First-principles data

[HSE06 at r²SCAN's lattice] monoclinic HfO2 (space group P21/c), N on O's site next to Sr on Hf's site, charge -1, at a 3-fold site of O, C1 symmetry: d(N–O) at the defect = 1.510 angstrom